Simulation summary

r2SCAN-D4//ωB97X-D3(BJ) run on gaseous CrF5, name: chromium pentafluoride (remark: not checked against measurements) finished: IP_vert = 12.00 eV, vertical electron affinity = 4.24 eV, AEA = 4.80 eV, anion vertical detachment energy = 5.09 eV
DFT (LDA) run on HfO2 with the tetragonal P42/nmc structure, epitaxially strained to the (101) plane of the polar phase at +3% biaxial strain, in its own lowest-energy orientation (remark: the same calculation in r2SCAN+rVV10 missed its lab check; the tetragonal cell is distorted, and is tetragonal only on average) finished: mean static relative permittivity at constant strain = 26.2, strain-clamped static relative permittivity normal to the film, c axis at about 45° to the normal = 23.7, smallest eigenvalue of the static εr tensor at zero strain change = 18.9, intermediate principal static dielectric constant at constant strain = 27.2, maximum principal static dielectric constant, strain-clamped = 32.4
LAK on r2SCAN geometries run on amorphous In-Zn-O with In:Zn = 5:1, In atom (bonded to 5 O at 2.07 to 2.27 Å) (the lower in coupling of 2 such), no defects, quench #2 (remark: such values missed their lab check, which had only other elements; a learned potential made the glass) finished: C_Q(¹¹⁵In) = -111 MHz
RPBE//rev-vdW-DF2 run on reaction vtms* → Si(CH3)2(CHCH2)* + CH3* on Al-terminated θ-CuAl2(001), vtms: vinyltrimethylsilane, SiC5H12 (remark: not checked against measurements) finished: ΔE of reaction with adsorbates at infinite separation = 0.20 eV
rev-vdW-DF2 run on the reaction Ru(PF2)* → Ru* + PF2* on Ru(0001) (remark: this method puts whole depositions too far uphill) finished: ΔE of reaction with adsorbates at infinite separation = -0.13 eV
PBE0-D3(BJ)//ωB97X-D3(BJ) run on gas-phase dissociation HNEt2 → CH3CHNHCH2CH3 + H, parent molecule: diethylamine (remark: not checked against measurements) finished: bond dissociation energy at 0 K = 3.68 eV
RPBE//rev-vdW-DF2 run on the reaction Ni(CH2CHCH2)(Cp)* → Ni(CH2CCH2)(Cp)* + H* on Si-terminated NiSi2(111) (remark: this method puts whole depositions too far uphill) finished: ΔE of reaction with adsorbates at infinite separation = -0.15 eV
transition-state theory on rev-vdW-DF2//r2SCAN+rVV10 run on H/Si(110) surface, H-covered everywhere but the reaction site, reaction Si2H6(g) → SiH3* + SiH3* (dissociative adsorption) at two top atoms that surface each other across a trough (bare Si and bare Si), cell cross-section 1.25 nm² parallel to the surface (remark: r2SCAN+rVV10 missed its lab check on barriers; a barrierless path may exist) finished: log10(k/s⁻¹) from the adsorbed state at 800 °C = 9.9
optB88-vdW//rev-vdW-DF2 run on elementary step CH3CH2CH3* + * → CH3CH2CH2* + H* on tetragonal WSi2(112) with Si termination (remark: the same calculation in rev-vdW-DF2 missed its lab check) finished: forward activation barrier from the adsorbed reactant = 1.52 eV, transition-state level on the energy profile, with the gas-phase reactant as zero = 1.12 eV
ωB97M-V//PBE0-D3(BJ) run on gas-phase reaction WCl5(NH2Me) → WCl5 + MeNH2 (remark: this method missed its lab check; spin-orbit coupling is treated only roughly) finished: bond dissociation enthalpy (BDE) at 298 K = 131.5 kJ mol⁻¹, free energy change ΔG for the reaction at 298 K, 1 bar = 83 kJ mol⁻¹, free energy change ΔG for the reaction at 500 K, 1 bar = 50 kJ mol⁻¹, free energy change ΔG for the reaction at 700 K, 1 bar = 18 kJ mol⁻¹
RPBE on rescaled r2SCAN geometries run on TaN (P-62m), neutral Ta vacancy, the lowest of the inequivalent Ta sites, removed Ta referred to the pure element (remark: not checked against measurements) finished: formation energy E_f = 2.5 eV
LC-ωPBE-D3(BJ)/SMD//B3LYP-D4 run on aqueous-phase reaction of HF2⁻ with the hydrogen-terminated Si9 cluster of Si(100) that cleaves the Si(OH)-Si bond under the surface dimer, extra explicit waters: 3, etchant: 1 M, mechanism: associative (remark: this method missed its lab check) finished: Gibbs free energy of the reactant complex relative to the separated reactants at 25 °C = 26.1 kJ mol⁻¹, ΔG‡(TS1) relative to separated reactants (Si–F formation + 2 H transfers, 25 °C) = 57.3 kJ mol⁻¹, relative Gibbs energy of intermediate 1 (adduct, 25 °C, separated reactants = 0) = 44.0 kJ mol⁻¹, ΔG‡ of TS2 (Si–Si scission, 25 °C) measured from the separated reactants = 81.5 kJ mol⁻¹, G(INT2) − G(separated reactants) at 25 °C (bond broken, new group on the center) = 74.8 kJ mol⁻¹, ΔG‡ of TS3 (step with 3 H transfers) with respect to the separated reactants at 25 °C = 75.5 kJ mol⁻¹
DFT-r2SCAN run on Σ5 (001) twist grain boundary in rock-salt HfN finished: r_void,max (void center to nearest nucleus) = 2.44 Å
B3LYP-D4/C-PCM with no outer waters run on monocation [Zn(C2H2N3)(H2O)5]⁺ in water solution, octahedral, singlet, ligand bound by 1 ring N; ligand, in any protonation state: 1,2,4-triazole finished: oxygen–hydrogen bond length for the most positive hydrogen = 0.971 Å, zero-point energy correction = 449.0 kJ mol⁻¹, CN of Zn = 6
CCSD(T)//ωB97X-D3(BJ) run on the gas-phase dissociative ionization e⁻ + RhBr(CO) → Rh(CO)⁺ + Br + 2 e⁻ (remark: not checked against measurements) finished: Eth (thermochemical, 0 K) = 10.62 eV
r2SCAN+rVV10 run on hydroxylated α-cristobalite SiO2(101) (single silanols, 4.9 OH/nm²), band of the bend of CH bonded to two C and Hf (mixed with the C-C stretch of CH bonded to two C and Hf; the 4th highest in wavenumber of 6 such; 2 modes per cell) at the reacting site after the step O-Hf(C5H5)(NMe2)2* → O-HfH(C5H5)(NMe2)* + MeN=CH2 (earlier: HfCp(NMe2)3 binds at O-H and loses NMe2 as HNMe2), cell covering 1.6 square nanometres (remark: not checked against measurements; the product may have lower forms) finished: per-cell infrared absorption intensity for light polarized normal to the surface = 1.7 km/mol
DFT-r2SCAN run on silicon carbide (SiC) (F-43m), Li_i at a (110) anti-phase boundary (APB), after shear displacement parallel to the boundary plane, starting from the ideal structure, defect charge q = +1 finished: distance between lithium and its closest atom at the energetically most favorable site in the fault = 1.874 Å, nearest-neighbor distance of Li far from the fault = 1.889 Å
r2SCAN+rVV10 run on perovskite SrTiO3 with 4 Sr replaced by Ba in a supercell of 8 formula units, one quasi-random cell, (001) film at -2% biaxial strain, space group P42mc (remark: not checked against measurements; for one orientation of the dopants) finished: effective coordination number of Ba = 11.9, maximum displacement d_max of Ba from its ideal site = 0.11 Å, ⟨Ti–X⟩ bond length = 1.931 Å, shortest Ti bond length = 1.840 Å, effective coordination number of Ti = 5.4, maximum displacement d_max of Ti from its ideal site = 0.18 Å
r2SCAN with HSE06 band edges run on hexagonal indium(III) nitride, tantalum on the indium site (remark: a further charge may be stable; this method missed its lab check) finished: max. stable charge state q = 2 e, lowest stable net charge = 0.00 e
DFT-r2SCAN run on Mo3Al8 (C2/m), molybdenum-on-aluminum antisite, the 4i Al position, closest neighbor Al at 2.68 Å, β = 101° finished: relaxation volume V_rel calculated with a supercell of 220 lattice sites = 3.6 Å^3, d_min(defect–Mo) = 2.58 Å, displacement of the Mo defect atom from its site center = 0.34 Å
RPBE//rev-vdW-DF2 run on Cu9Al4 (P-43m) (remark: not checked against measurements) finished: formation free energy at 200 °C including harmonic vibrational contributions = -0.211 eV per atom, formation free energy at 300 °C including harmonic vibrational contributions = -0.211 eV per atom, formation free energy at 400 °C including harmonic vibrational contributions = -0.212 eV per atom
PBE0-D3(BJ)/SMD//B3LYP-D4 run on Si–H bond-breaking reaction of Si(SiH3)(SnH3)(OH)–H, a cluster model for SiGeSn, with OH⁻(aq), extra explicit waters: 3, etchant: 1 M, mechanism: associative (remark: this method missed its lab check) finished: Gibbs free energy of the reactant complex relative to the separated reactants at 25 °C = -19.0 kJ mol⁻¹, relative Gibbs energy of TS1 (Si-O formation, 25 °C, separated reactants taken as zero) = 38.7 kJ mol⁻¹, relative Gibbs energy of intermediate 1 (adduct, 25 °C, separated reactants = 0) = 15.4 kJ mol⁻¹, Gibbs free energy of TS2 (Si–H bond cleavage) relative to the separated reactants at 25 °C = 41.9 kJ mol⁻¹, G(INT2) − G(separated reactants) at 25 °C (bond broken, new group on the center) = 17.3 kJ mol⁻¹, free energy of the product complex with respect to the isolated reactants at 25 °C = -75.6 kJ mol⁻¹
r2SCAN-D4//ωB97X-D3(BJ) run on gas-phase dissociative electron attachment e⁻ + Rh(C4H6) → Rh⁻ + 1,3-C4H6, ligand: butadiene (remark: not checked against measurements; an atom's spin-orbit lowering may be too small) finished: Eth (thermochemical, 0 K) = 1.23 eV
ωB97M-V/SMD//B3LYP-D4 with no outer waters and a literature proton hydration energy run on reaction [TaO(OH)3(H2O)2] + NCS⁻ + H⁺ ⇌ [Ta(NCS)(OH)4(H2O)] + H2O in aqueous solution, ligand, in any protonation state: thiocyanate (remark: not checked against measurements, and ωB97M-V/SMD's mean absolute error on binding constants is 8.1 log units) finished: log K at 25 °C = 6.2, ΔG° of reaction at 25 °C = -35.4 kJ mol⁻¹